Calculated properties

Calculations on Fe3Ir2Ga [#71] with r2SCAN meta-GGA yield an enthalpy of formation of -0.3 eV atom⁻¹.